Simulation summary

Task: estimate the evGW@r2SCAN result for Cs2SCl4IBr in I4mm.
Answer: theoretical bandgap 3.79 eV

Task: estimate the BEEF-vdW result for MgWN2 in #186.
Answer: formation energy per atom -0.54 eV atom⁻¹